Simulation summary

We ran HSE on Sn2HfSiO8 (Pmm2, no. 25) and found that its total energy with respect to the Immm-ordered phase is 20.30 meV/atom.